Simulation summary

compound	space group	system	theory	remark	result
beta-gallium oxide	C2/m	iron-magnesium pair (Fe_Ga–Mg_Ga), charge +1, spin 3/2, on the Ga site with 6 O at a mean 2.00 Å and the Ga site with 6 O at a mean 2.00 Å, about C1 symmetry, nucleus: Fe with 6 O at 1.75 to 1.98 Å, part of the defect and with the most spin	PBEsol on HSE06 geometries	the ground state is unsure	Voronoi spin population of the atom 2.209 electrons
Si replacing Hf near the interface of an amorphous HfO2 layer on amorphous In3GaZn2O8	-	2.5 Å into the amorphous HfO2 from interface 1, at a site bonded to 8 O	HISS	one site in one model; a metastable level in HSE06; involves a charge at which the stack's own anions bond to each other; not converged with the cell's size; the same calculation in HSE06 missed its lab check	+4/+3 trap level above the valence band edge of amorphous In3GaZn2O8 0.86 eV
non-crystalline SiO2 of normal mass density from a bond-switching simulation	-	one Xe atom, at one cell's bottleneck, in a ring of 10 Si and 10 O atoms, centred 2.56 Å from the nearest atom of the undisturbed glass, closest contact Xe to O 2.92 Å	r2SCAN on r2SCAN+rVV10 geometries	not checked against measurements; the glass is a bond-switching model	activation energy of permeability (peak of the lowest-barrier path across the glass, gas-phase reference) 1.67 eV; diffusion energy barrier ΔE_diff (top of the easiest pathway through the glass, with the lowest-energy site as zero) 1.59 eV
wurtzite GaN	P63mc	interstitial Rh, charge +2, spin 1/2, about Cs symmetry, nucleus: N with 4 Ga at 1.95 to 2.02 Å and 1 Rh at 2.41 Å, 2.41 Å from the atom with the most spin	HSE06	-	isotropic part of the nitrogen-14 hyperfine tensor 44.4 MHz; ¹⁴N anisotropic hyperfine constant b (A∥ = a + 2b) 6.85 MHz; ¹⁴N quadrupole coupling constant e²qQ/h -0.70 MHz; electric field gradient asymmetry parameter 0.06; Voronoi spin population of the atom 0.138 electrons; Ns↑ − Ns↓ in the atom's PAW sphere 0.016 electrons
HBr/m-WO3(001) at a coverage of 0.9 HBr per nm², starting from the clean surface	-	1.08 nm² cell	r2SCAN+rVV10	-	q_O from Bader analysis before modification, averaged over surface O that will bond to 1 added H -0.80 e; final-state mean Bader charge of surface oxygen bonded to 1 added H -1.05 e
dissociation of adsorbed CH3CH2OH into adsorbed CH2CH2OH and H on Ru(0001) with 1.9 preadsorbed Cp ligands per nm²	-	1.59 nm² cell	rev-vdW-DF2	this method missed its lab check on clean surfaces' barriers; any barrier to entering the layer is left out	transition-state energy relative to the gas-phase reactant 0.05 eV
an O dangling bond (backed by one Hf) near the interface of amorphous HfO2 on monolayer MoS2	-	1.4 Å into the amorphous HfO2 from interface 1, total charge 0, reaction: O-H + H′2 → O-H′ + HH′	r2SCAN+rVV10 + harmonic transition-state theory	one path at one site in one model; more than one step, with one saddle converged; only H's modes are counted; no tunnelling; not checked against measurements	deuterium kinetic isotope effect (kH/kD) on the forward rate constant at 125 °C 4.0; deuterium kinetic isotope effect (kH/kD) on the forward rate constant at 400 °C 2.6; KIE (kH/kD) of the reverse reaction at 125 °C 4.0; KIE (kH/kD) of the reverse reaction at 400 °C 2.6
dissociation of cyclo[CH(O)CH2CH2CHCHCH2CH2CH]* into COD* and O* on the Rh(100) surface	-	cod: 1,5-cyclooctadiene	RPBE//rev-vdW-DF2	not checked against measurements	reaction energy E_rxn, non-interacting separate adsorbates -0.40 eV